Simulation summary

According to r2SCAN, an In atom (bonded to 6 O; 2.77 Å from the defect) at interstitial H (charge +1; as a hydroxyl; nearest metals In at 2.6 Å, Ga at 2.7 Å, In at 2.7 Å, In at 2.8 Å and In at 2.8 Å) in amorphous indium gallium zinc oxide with an atomic ratio of In:Ga:Zn = 3:1:1 (remark: not checked against measurements; a learned potential made the glass; without the cell's charged background, about 0.2 eV higher per unit of positive charge; with the core hole its sign may differ) has an initial-state In 1s binding-energy shift (relative to its element's mean in the defect-free film) of 0.52 eV and an initial-state In 1s binding-energy shift (relative to the same atom without the defect) of 0.14 eV.

At the r2SCAN level, an In atom (bonded to 6 O; 3.61 Å from the defect) at interstitial H (charge -1; as a hydroxyl; nearest metals Zn at 2.5 Å, Zn at 2.7 Å, In at 2.8 Å, In at 2.8 Å and In at 3.0 Å) in amorphous In-Zn oxide (In:Zn = 1:1) (remark: not checked against measurements; a learned potential made the glass; it may ionize in a larger cell; metals trap two of the electrons, and in HSE06 such forms are almost never as stable as charge +1; without the cell's charged background, about 0.2 eV higher per unit of positive charge; with the core hole its sign may differ) shows an initial-state In 1s binding-energy shift (relative to its element's mean in the defect-free film) of -0.04 eV and an initial-state In 1s binding-energy shift (relative to the same atom without the defect) of 0.06 eV.

At the r2SCAN level, an In atom (bonded to 5 O and 1 H; to 6 O without the defect; 2.02 Å from the defect) at an O vacancy holding one H (charge +1; as H on metal; the missing O was bonded to 2 In and 2 Ga; nearest metals Ga at 2.0 Å, In at 2.0 Å, In at 2.2 Å, Ga at 2.5 Å and Ga at 3.7 Å) in a-In-Ga-O (cation ratio In:Ga = 2:1) (remark: not checked against measurements; a learned potential made the glass; without the cell's charged background, about 0.2 eV higher per unit of positive charge; with the core hole its sign may differ) shows an initial-state In 1s binding-energy shift (relative to its element's mean in the defect-free film) of -0.05 eV and an initial-state In 1s binding-energy shift (relative to the same atom without the defect) of 0.40 eV.

At the r2SCAN level, an In atom (bonded to 5 O; 3.15 Å from the defect) at an O vacancy holding one H (charge -1; as H on metal; the missing O was bonded to 4 In; nearest metals In at 1.8 Å, In at 2.1 Å, In at 2.5 Å, In at 2.5 Å and Ga at 3.4 Å) in amorphous indium gallium zinc oxide with an atomic ratio of In:Ga:Zn = 4:1:1 (remark: not checked against measurements; a learned potential made the glass; it may ionize in a larger cell; metals trap two of the electrons, and in HSE06 such forms are almost never as stable as charge +1; without the cell's charged background, about 0.2 eV higher per unit of positive charge; with the core hole its sign may differ) shows an initial-state In 1s binding-energy shift (relative to its element's mean in the defect-free film) of 0.23 eV and an initial-state In 1s binding-energy shift (relative to the same atom without the defect) of 0.22 eV.

According to r2SCAN, an In atom (bonded to 6 O; 2.82 Å from the defect) at interstitial H (charge +1; as a hydroxyl; nearest metals Ga at 2.4 Å, In at 2.8 Å, Ga at 2.8 Å, In at 3.0 Å and Ga at 3.1 Å) in amorphous In-Ga oxide (In:Ga = 1:2) (remark: not checked against measurements; a learned potential made the glass; without the cell's charged background, about 0.2 eV higher per unit of positive charge; with the core hole its sign may differ) has an initial-state In 1s binding-energy shift (relative to its element's mean in the defect-free film) of -0.05 eV and an initial-state In 1s binding-energy shift (relative to the same atom without the defect) of 0.13 eV.

At the r2SCAN level, an In atom (with a share of the trapped electrons; neighbours O at 2.16, 2.19 and 2.28 Å; nearest metal In at 2.95 Å; 2.47 Å from the defect) at interstitial H (charge -1; as a hydroxyl; nearest metals Zn at 2.4 Å, In at 2.5 Å, In at 2.5 Å, Ga at 2.7 Å and Ga at 2.7 Å) in amorphous indium gallium zinc oxide with an atomic ratio of In:Ga:Zn = 2:3:1 (remark: not checked against measurements; a learned potential made the glass; metals trap two of the electrons, and in HSE06 such forms are almost never as stable as charge +1; without the cell's charged background, about 0.2 eV higher per unit of positive charge; with the core hole its sign may differ) shows an initial-state In 1s binding-energy shift (relative to its element's mean in the defect-free film) of 0.27 eV and an initial-state In 1s binding-energy shift (relative to the same atom without the defect) of -0.40 eV.

According to r2SCAN, an In atom (bonded to 5 O; to 6 O without the defect; 2.62 Å from the defect) at an O vacancy holding one H (charge -1; as H on metal; the missing O was bonded to 3 In and 1 Ga; nearest metals Ga at 1.9 Å, In at 2.4 Å, In at 2.6 Å, In at 2.7 Å and In at 3.1 Å) in a-In-Ga-O (cation ratio In:Ga = 1:1) (remark: not checked against measurements; a learned potential made the glass; it may ionize in a larger cell; metals trap two of the electrons, and in HSE06 such forms are almost never as stable as charge +1; includes a lasting rearrangement of the glass; without the cell's charged background, about 0.2 eV higher per unit of positive charge; with the core hole its sign may differ) has an initial-state In 1s binding-energy shift (relative to its element's mean in the defect-free film) of -0.17 eV and an initial-state In 1s binding-energy shift (relative to the same atom without the defect) of -0.19 eV.

At the r2SCAN level, an In atom (bonded to 5 O; 3.78 Å from the defect) at an O vacancy with one H 3.1 Å away (charge -1; as H on metal; the missing O was bonded to 1 Ga and 2 Zn; the metals nearest to the vacant site are Zn at 1.6 Å, Ga at 1.6 Å, Zn at 2.2 Å, Zn at 2.6 Å and In at 3.3 Å) in amorphous indium gallium zinc oxide with an atomic ratio of In:Ga:Zn = 2:1:1 (remark: not checked against measurements; a learned potential made the glass; the structure isn't a minimum in HSE06; it may ionize in a larger cell; metals trap two of the electrons, and in HSE06 such forms are almost never as stable as charge +1; without the cell's charged background, about 0.2 eV higher per unit of positive charge; with the core hole its sign may differ) shows an initial-state In 1s binding-energy shift (relative to its element's mean in the defect-free film) of 0.10 eV and an initial-state In 1s binding-energy shift (relative to the same atom without the defect) of 0.14 eV.

At the r2SCAN level, an In atom (bonded to 5 O and 1 H; to 6 O without the defect; 2.10 Å from the defect) at an O vacancy holding two H (charge +2; as one H on metal and a hydroxyl; the missing O was bonded to 1 In and 3 Zn; nearest metals Zn at 1.9 Å, Zn at 2.0 Å, In at 2.2 Å, Zn at 2.2 Å and Zn at 2.8 Å) in a-In-Zn-O (cation ratio In:Zn = 1:2) (remark: not checked against measurements; a learned potential made the glass; without the cell's charged background, about 0.2 eV higher per unit of positive charge; with the core hole its sign may differ) shows an initial-state In 1s binding-energy shift (relative to its element's mean in the defect-free film) of 0.71 eV and an initial-state In 1s binding-energy shift (relative to the same atom without the defect) of 0.34 eV.

At the r2SCAN level, an In atom (bonded to 6 O; 3.75 Å from the defect) at an O vacancy (charge 0; the missing O was bonded to 4 In; nearest metals In at 1.7 Å, In at 2.0 Å, In at 2.5 Å, In at 2.9 Å and Zn at 3.7 Å) in amorphous indium gallium zinc oxide with an atomic ratio of In:Ga:Zn = 10:1:1 (remark: not checked against measurements; a learned potential made the glass; with the core hole its sign may differ) shows an initial-state In 1s binding-energy shift (relative to its element's mean in the defect-free film) of -0.03 eV and an initial-state In 1s binding-energy shift (relative to the same atom without the defect) of 0.09 eV.

According to r2SCAN, an In atom (bonded to 6 O; 3.74 Å from the defect) at interstitial H (charge -1; as H on metal; nearest metals Zn at 1.7 Å, Zn at 1.7 Å, In at 3.2 Å, In at 3.2 Å and Zn at 3.5 Å) in amorphous In-Ga-Zn oxide (In:Ga:Zn = 2:1:2) (remark: not checked against measurements; a learned potential made the glass; usually not the lowest form at this charge; without the cell's charged background, about 0.2 eV higher per unit of positive charge; with the core hole its sign may differ) has an initial-state In 1s binding-energy shift (relative to its element's mean in the defect-free film) of 0.01 eV and an initial-state In 1s binding-energy shift (relative to the same atom without the defect) of -0.06 eV.

According to r2SCAN, an In atom (with a share of the trapped electrons; neighbours O at 2.10, 2.19, 2.20 and 2.30 Å; nearest metal Zn at 2.87 Å; 1.86 Å from the defect) at an O vacancy (charge 0; the missing O was bonded to 1 In, 1 Ga and 2 Zn; nearest metals Zn at 1.8 Å, In at 1.9 Å, Zn at 1.9 Å, Ga at 2.5 Å and Zn at 3.4 Å) in amorphous indium gallium zinc oxide with an atomic ratio of In:Ga:Zn = 1:1:2 (remark: not checked against measurements; a learned potential made the glass; with the core hole its sign may differ) has an initial-state In 1s binding-energy shift (relative to its element's mean in the defect-free film) of 0.55 eV and an initial-state In 1s binding-energy shift (relative to the same atom without the defect) of 0.26 eV.